Computed values

Calculations on a (100)-cut slab of Rb2AuCuTe2 (roughly 8 angstroms thick, using the ordered phase's crystallographic axes) with TASK yield a calculated band gap of 2.2 eV.
With HISS, we obtain for the (10-11) surface of Cu2Sb3 (R-3c) (14.0 Å film) a calculated band gap of 0.0 eV.
Calculations on the (11-20) BaCuTeO6 surface (P312, #149) (5.1 Å thick layer) with SG4 yield a calculated band gap of 0.0 eV.
With DFT-HSE06, we obtain for LaAgPb (P63mc, #186) a calculated band gap of 0.0 eV.
Calculations on the (100) ordered In0.2Al0.8Sb surface (I-4, #82) (19.7 Å thick layer) with HISS+SOC yield a calculated band gap of 1.0 eV.
Calculations on the (110) surface of W5As4 (I4/m) (6.8 Å film) with DFT-HSE06 yield a calculated band gap of 0.0 eV.
Calculations on the (101) Ca4InSb surface (P4/mmm, #123) (8.6 Å thick layer) with DFT-r2SCAN yield a calculated band gap of 0.3 eV.
Calculations on the (100) Fr2RbNbTe4 surface (I-42m, #121) (9.2 Å thick layer) with DFT-HSE06 (remark: doubtful: the cells may differ in a second way, such as a distortion that only some of them made, so their differences needn't come from the stated change) yield a calculated band gap of 1.9 eV.
With DFT-PBEsol, we obtain for ZrTi5Ge3 (Amm2, #38) a calculated band gap of 0.0 eV.
With DFT-r2SCAN, we obtain for the (110) Sc3ZnN surface (Cmcm, #63) (6.3 Å thick layer) a calculated band gap of 0.0 eV.
Calculations on the (010) Y6CoBr10 surface (P-1, #2) (8.0 Å thick layer) with DFT-PBEsol yield a calculated band gap of 0.2 eV.
With optB88-vdW, we obtain for the (101) Nb3Pd2 surface (I4/mmm, #139) (8.3 Å thick layer) a calculated band gap of 0.0 eV.
Calculations on the (010) Mg8Au3Sn2 surface (Cmmm, #65) (13.7 Å thick layer) with DFT-HSE06 yield a calculated band gap of 0.0 eV.
With PBEsol+DMFT, we obtain for the (11-20) CrCdO6I surface (P312, #149) (10.2 Å thick layer) (remark: not the ground state) a calculated band gap of 0.5 eV.
Calculations on the (0001) Sr3IrN3 surface (P63/m, #176) (5.2 Å thick layer) with DFT-HSE06 yield a calculated band gap of 0.0 eV.
Calculations on LaSc5Zn4 (P4/mmm) with r2SCAN+SOC yield a calculated band gap of 0.0 eV.